DFT results

At the hybrid DFT (HSE06) level, KAgBr3 [C2/m] shows a calculated band gap of 0.0 eV. At the hybrid DFT (HSE06) level, CdHfLi2S4 [No. 31] shows a calculated band gap of 3.9 eV.